Relaxed structures from a DFT study of N on O's site next to N on O's site in GeO2 (P3121)

They can include metastable forms and reference structures, such as a clean host or a free molecule. Learned potentials proposed many of the starting structures, and made any amorphous part.

A periodic cell (Ge42N2O82, charge +1, net moment 1 μB), relaxed in r2SCAN:
126
Lattice="-2.4937 4.3191 -11.3492 12.4683 -4.3191 0 -9.9746 -8.6383 0" pbc="T T T"
Ge 1.389 -6.275 -11.311
Ge 3.859 -2.059 -11.251
Ge -6.143 -1.959 -11.31
Ge -1.125 -1.928 -11.311
O -9.309 -4.775 -11.033
O -4.166 -4.706 -10.859
O 0.75 -4.733 -10.821
O 3.292 -0.477 -10.779
O -1.745 -0.382 -10.815
O 8.236 -0.396 -10.844
O -6.884 -0.509 -10.696
O 1.219 1.298 -10.058
O -3.761 -7.334 -9.969
O -3.745 1.349 -9.961
O 1.328 -7.31 -9.899
O 3.629 -3.131 -9.875
O -6.245 -3.047 -9.946
O -1.266 -3.008 -9.946
Ge -10.182 -4.407 -9.579
Ge -5.16 -4.324 -9.475
Ge 2.247 0.016 -9.469
Ge 7.223 -0.024 -9.467
Ge -0.232 -4.312 -9.436
Ge -2.749 0.02 -9.445
Ge 4.659 -4.41 -9.271
O -6.162 -5.673 -9.031
O -1.31 3.03 -8.972
O -1.247 -5.643 -8.945
O -3.791 -1.282 -8.941
O 1.204 -1.281 -8.95
O 6.188 -1.322 -8.937
O 3.628 -5.645 -8.501
O -8.923 -4.183 -8.365
O -1.769 -8.257 -8.074
O -4.198 -3.909 -8.074
O 0.758 -3.902 -8.056
O -1.759 0.42 -8.051
O 5.746 -3.924 -8
O 3.173 0.462 -8.049
Ge -6.088 -6.655 -7.599
Ge -1.145 -6.715 -7.577
Ge -3.605 -2.35 -7.569
Ge 1.386 -2.348 -7.58
Ge -1.171 1.983 -7.579
Ge 3.996 -7.056 -7.535
Ge 6.341 -2.354 -7.532
O -1.945 -2.561 -7.097
O 3.033 -2.572 -7.054
O 0.498 1.837 -7.078
O 0.508 -7.001 -7.041
O -4.473 -6.93 -7.016
O -6.832 -2.751 -6.999
O 7.99 -2.596 -7.019
O -6.946 -5.815 -6.303
O 0.511 -10.308 -6.181
O -1.95 -6.046 -6.175
O -4.426 -1.679 -6.167
O 0.555 -1.693 -6.187
O 5.5 -1.664 -6.16
N 2.953 -7.431 -5.917
Ge -8.589 -6.024 -5.803
Ge -3.606 -6.253 -5.655
Ge -1.095 -1.948 -5.701
Ge 3.843 -1.883 -5.662
Ge 6.413 -6.273 -5.631
Ge 8.844 -1.948 -5.64
Ge 1.226 -6.58 -5.521
N 3.106 -8.613 -5.266
O 5.601 -4.786 -5.227
O -4.211 -4.699 -5.152
O 3.198 -0.324 -5.2
O -1.716 -9.03 -5.122
O 0.947 -4.914 -5.112
O -1.726 -0.434 -5.121
O -8.681 -7.021 -4.36
O -1.211 -3.116 -4.412
O -3.754 -7.304 -4.268
O 3.692 -2.988 -4.307
O 8.725 -3.031 -4.271
O -6.206 -2.979 -4.229
O 0.864 -7.493 -4.079
Ge 2.205 0.182 -3.851
Ge -2.727 -8.615 -3.756
Ge -0.155 -4.359 -3.822
Ge 9.729 -4.361 -3.754
Ge 4.712 -4.305 -3.79
Ge -5.18 -4.308 -3.749
Ge 2.105 -8.629 -3.613
O 1.316 -10.116 -3.273
O 3.714 -5.651 -3.267
O -6.249 -5.586 -3.258
O -1.228 -5.609 -3.257
O 6.232 -1.312 -3.286
O 1.154 -1.114 -3.313
O 8.678 -5.649 -3.222
O -6.763 -8.157 -2.458
O 5.766 -3.933 -2.451
O 0.811 -3.819 -2.485
O -1.763 -8.205 -2.357
O -4.195 -3.952 -2.354
O 10.73 -4.005 -2.359
O 3.193 -8.216 -2.331
Ge 1.377 -2.248 -1.985
Ge -6.111 -6.654 -1.879
Ge -1.143 -6.654 -1.855
Ge 6.397 -2.391 -1.924
Ge 1.4 -11.123 -1.831
Ge 3.87 -6.666 -1.843
Ge -3.614 -2.392 -1.837
O 3.03 -2.579 -1.523
O -4.475 -6.935 -1.356
O -1.948 -2.605 -1.381
O 8.04 -2.623 -1.396
O 3.05 -11.322 -1.319
O 5.498 -6.971 -1.317
O 0.504 -6.9 -1.333
O 0.551 -10.373 -0.51
O -6.945 -6.013 -0.479
O -2.016 -5.97 -0.496
O 3.013 -5.99 -0.485
O 5.539 -1.757 -0.542
O 0.547 -1.681 -0.549
O 8.003 -6.144 -0.42
Ge 3.87 -1.989 -0.113
Ge -1.106 -10.597 -0.005
Ge -1.093 -1.934 -0.013

A periodic cell (Ge42N2O82), relaxed in r2SCAN:
126
Lattice="-2.4937 4.3191 -11.3492 12.4683 -4.3191 0 -9.9746 -8.6383 0" pbc="T T T"
Ge 1.395 -6.28 -11.296
Ge -6.141 -1.963 -11.319
Ge -1.121 -1.929 -11.3
Ge 3.868 -2.068 -11.24
O -9.299 -4.77 -11.015
O -4.161 -4.71 -10.849
O 0.76 -4.739 -10.796
O 3.298 -0.486 -10.775
O -1.749 -0.385 -10.805
O 8.247 -0.401 -10.839
O -6.88 -0.517 -10.692
O 1.215 1.285 -10.071
O -3.767 -7.348 -9.995
O -6.24 -3.06 -9.967
O -3.745 1.348 -9.967
O 1.337 -7.316 -9.889
O 3.644 -3.137 -9.863
O -1.273 -3.018 -9.942
Ge -10.149 -4.393 -9.542
Ge -5.167 -4.333 -9.47
Ge 2.244 0.008 -9.473
Ge 7.217 -0.03 -9.473
Ge -0.243 -4.324 -9.425
Ge -2.752 0.022 -9.437
Ge 4.658 -4.435 -9.26
O -6.164 -5.684 -9.031
O 1.206 -1.294 -8.953
O -1.286 3.027 -8.976
O -1.262 -5.651 -8.94
O -3.798 -1.279 -8.936
O 6.183 -1.332 -8.948
O 3.624 -5.647 -8.492
O -8.895 -4.163 -8.342
O -1.808 -8.254 -8.066
O -4.196 -3.91 -8.077
O 3.171 0.451 -8.057
O 0.743 -3.903 -8.046
O 5.755 -3.931 -8.001
O -1.763 0.424 -8.048
Ge -6.13 -6.653 -7.583
Ge -1.157 -6.72 -7.563
Ge 1.384 -2.353 -7.577
Ge -3.617 -2.347 -7.561
Ge -1.147 1.983 -7.579
Ge 6.336 -2.358 -7.537
Ge 3.962 -7.031 -7.449
O -6.807 -2.713 -7.051
O -1.952 -2.553 -7.099
O 0.51 1.819 -7.077
O 0.477 -7.032 -7.048
O -4.506 -6.934 -7.013
O 3.028 -2.579 -7.046
O 7.985 -2.593 -7.022
O -6.977 -5.823 -6.298
O 0.507 -10.31 -6.196
O -1.985 -6.029 -6.186
O -4.428 -1.682 -6.155
O 0.55 -1.685 -6.194
O 5.494 -1.665 -6.167
N 3.043 -7.265 -5.858
Ge -8.645 -5.942 -5.789
Ge -3.633 -6.25 -5.663
Ge -1.096 -1.955 -5.699
Ge 3.841 -1.889 -5.656
Ge 8.848 -1.94 -5.65
Ge 1.314 -6.621 -5.57
Ge 6.394 -6.274 -5.65
N 3.229 -8.603 -5.186
O 0.954 -4.946 -5.166
O 5.617 -4.772 -5.217
O -4.236 -4.696 -5.154
O 3.206 -0.328 -5.2
O -1.727 -9.027 -5.132
O -1.722 -0.442 -5.111
O -8.693 -7.019 -4.375
O -1.188 -3.138 -4.427
O -3.759 -7.298 -4.269
O 3.7 -2.991 -4.299
O 8.731 -3.022 -4.278
O 6.269 -7.268 -4.221
O 0.917 -7.488 -4.098
Ge -0.117 -4.394 -3.872
Ge 2.193 0.204 -3.872
Ge -2.725 -8.604 -3.761
Ge -5.199 -4.294 -3.751
Ge 4.716 -4.315 -3.782
Ge 2.194 -8.611 -3.658
Ge 9.739 -4.343 -3.748
O 1.355 -10.083 -3.279
O -1.215 -5.607 -3.267
O 6.23 -1.296 -3.286
O 1.157 -1.109 -3.327
O -6.261 -5.572 -3.247
O 3.714 -5.625 -3.21
O 8.687 -5.628 -3.211
O -6.772 -8.15 -2.47
O 5.782 -3.923 -2.454
O 0.834 -3.827 -2.527
O -1.764 -8.196 -2.36
O 10.736 -3.972 -2.358
O -4.197 -3.942 -2.364
O 3.138 -8.199 -2.247
Ge 1.38 -2.255 -2.014
Ge -6.119 -6.652 -1.88
Ge -1.13 -6.646 -1.867
Ge 6.398 -2.38 -1.928
Ge 1.42 -11.082 -1.85
Ge 3.863 -6.671 -1.813
Ge -3.613 -2.387 -1.84
O 3.033 -2.566 -1.528
O -4.48 -6.933 -1.365
O -1.947 -2.601 -1.385
O 8.045 -2.602 -1.407
O 3.055 -11.324 -1.303
O 5.5 -6.979 -1.299
O 0.506 -6.889 -1.323
O 0.55 -1.701 -0.57
O 0.56 -10.362 -0.513
O -6.94 -6.015 -0.471
O -2.019 -5.963 -0.514
O 5.537 -1.754 -0.543
O 8.009 -6.145 -0.418
O 3.022 -5.976 -0.448
Ge 3.866 -1.981 -0.112
Ge -1.094 -10.592 -0.013
Ge -1.085 -1.936 -0.019

A periodic cell (Ge42N2O82, charge -2), relaxed in r2SCAN:
126
Lattice="-2.4937 4.3191 -11.3492 12.4683 -4.3191 0 -9.9746 -8.6383 0" pbc="T T T"
Ge -3.62 -6.278 -11.317
Ge 1.327 -6.295 -11.264
Ge -1.124 -1.948 -11.321
Ge 1.335 2.409 -11.323
Ge -3.651 2.514 -11.345
N 8.184 -0.221 -11.011
O -4.275 -4.707 -10.873
O 0.676 -4.662 -10.937
O -9.245 -4.7 -10.806
O -6.725 -0.389 -10.823
O -1.745 -0.396 -10.848
O 3.266 -0.415 -10.843
O -6.271 -2.998 -9.966
O 3.709 -3.021 -9.966
O -3.789 1.338 -10
O 1.219 1.291 -9.977
O -3.795 -7.232 -9.877
O -1.252 -2.978 -9.922
N 1.093 -7.198 -9.794
Ge -5.24 -4.316 -9.476
Ge -0.226 -4.338 -9.489
Ge -10.325 -4.223 -9.459
Ge -2.763 0.049 -9.491
Ge 2.266 0.002 -9.471
Ge 7.271 0.028 -9.55
Ge 4.757 -4.312 -9.433
O -3.768 -1.294 -8.975
O 1.243 -1.313 -8.957
O -1.231 2.963 -8.957
O -6.278 -5.608 -8.937
O 3.752 -5.628 -8.919
O -1.327 -5.549 -8.893
O 6.151 -1.221 -8.934
O -9.203 -3.979 -8.074
O -4.251 -3.901 -8.093
O 0.794 -3.936 -8.111
O 5.751 -3.867 -8.068
O -1.771 0.388 -8.083
O 3.241 0.414 -8.079
O -1.841 -8.216 -8.036
Ge -6.118 -6.677 -7.565
Ge -1.123 -6.708 -7.599
Ge 3.842 -6.746 -7.576
Ge -3.62 -2.354 -7.598
Ge 1.383 -2.389 -7.588
Ge 6.356 -2.295 -7.595
Ge -1.12 1.93 -7.583
O -1.984 -2.627 -7.064
O 3.031 -2.595 -7.055
O 7.998 -2.572 -7.072
O 0.484 -6.999 -6.986
O -4.486 -6.921 -7.028
O -6.967 -2.619 -7.045
O 0.511 1.639 -7.027
O 0.535 -10.378 -6.181
O 3.005 -6.059 -6.193
O -6.981 -6.025 -6.189
O -1.957 -6.025 -6.193
O -4.469 -1.701 -6.21
O 0.523 -1.738 -6.209
O 5.522 -1.703 -6.163
Ge -8.626 -6.282 -5.676
Ge -3.595 -6.262 -5.68
Ge 1.361 -6.291 -5.667
Ge 6.356 -6.269 -5.683
Ge -1.126 -1.966 -5.695
Ge 3.872 -1.939 -5.67
Ge 8.855 -1.95 -5.686
O 3.21 -9.061 -5.163
O -4.222 -4.718 -5.162
O 0.753 -4.731 -5.177
O 5.743 -4.725 -5.154
O -1.754 -0.423 -5.196
O -1.722 -9.049 -5.135
O 3.239 -0.402 -5.148
O -8.755 -7.335 -4.287
O -3.752 -7.328 -4.296
O 1.232 -7.317 -4.255
O -6.239 -3.005 -4.294
O -1.261 -3.022 -4.307
O 3.717 -3.014 -4.298
O 8.682 -3.04 -4.327
Ge 2.23 -8.662 -3.766
Ge -2.735 -8.64 -3.773
Ge -5.214 -4.319 -3.778
Ge -0.226 -4.325 -3.787
Ge 4.748 -4.318 -3.776
Ge 9.738 -4.324 -3.802
Ge 2.245 -0.001 -3.76
O 1.194 -9.951 -3.253
O -6.249 -5.629 -3.289
O -1.258 -5.63 -3.264
O 3.72 -5.626 -3.268
O 8.725 -5.639 -3.27
O 1.231 -1.327 -3.27
O 6.207 -1.303 -3.248
O 10.775 -3.911 -2.475
O -6.73 -8.219 -2.394
O -1.749 -8.228 -2.392
O 3.261 -8.236 -2.424
O -4.216 -3.92 -2.405
O 0.807 -3.941 -2.437
O 5.736 -3.907 -2.396
Ge 1.371 -11.022 -1.852
Ge -6.163 -6.653 -1.865
Ge -1.122 -6.687 -1.877
Ge 3.853 -6.697 -1.887
Ge -3.555 -2.383 -1.883
Ge 1.372 -2.386 -1.874
Ge 6.346 -2.364 -1.857
O 3.036 -11.173 -1.419
O -4.499 -6.905 -1.375
O 0.517 -6.934 -1.351
O 5.503 -6.926 -1.382
O -1.918 -2.65 -1.392
O 3.036 -2.593 -1.384
O 7.989 -2.62 -1.354
O 0.478 -10.262 -0.554
O -4.482 -10.343 -0.486
O 8.006 -6.068 -0.527
O -7.007 -5.952 -0.53
O -1.99 -6.027 -0.514
O 3.006 -6.011 -0.522
O 0.542 -1.774 -0.494
Ge -3.64 -6.258 -0.001
Ge 6.369 -6.288 -0.004
